Compound & Symmetry & Functional & Theoretical band gap [eV] \\
\hline
AuAsF$_6$ & Ia$\bar{3}$, cubic & hybrid DFT (HSE06) & 2.54 \\